Simulation summary

* Ag8Au2Sn (C2/m): DFT-r2SCAN volume-normalized absorption cross section of a small nanosphere in water (400–700 nm) 28 μm²/μm³, volume-normalized absorption cross section of a small nanosphere in water (700–1350 nm) 1.8 μm²/μm³